Simulation summary

Within HSE06 hybrid DFT, interstitial O in cubic Sc2O3 [Ia-3] is found to have an emission FWHM at 300 K for electron capture in charge state +1 of 0.87 eV.
A Hf-on-Ca antisite defect in SrCa3Hf4O12 [Pm] (site 1a at 0.48 0 0.51, in the growth that favours it most) was studied in r2SCAN with HSE06 band edges (remark: further charges may be stable), where its defect formation energy of the +2 charge state for EF at the valence band edge equals -8.14 eV, its defect formation energy of the +1 charge state for EF at the valence band edge equals -2.77 eV and its defect formation energy of the 0 charge state for EF at the valence band edge equals 3.04 eV.
Within r2SCAN with HSE06 band edges, interstitial O in YScO3 [P63cm] is found to have a (+1/0) defect level above the top of the valence band of 0.79 eV, a (+1/0) defect level below the bottom of the conduction band of 4.09 eV, a (0/−2) defect level above the top of the valence band of 1.93 eV and a (0/−2) defect level below the bottom of the conduction band of 2.95 eV.
Within r2SCAN+rVV10, FeNb4S8 [C2/m] is found to have a layer-to-layer distance in the crystal of 12.06 Å and a closest interlayer contact distance of 3.45 Å.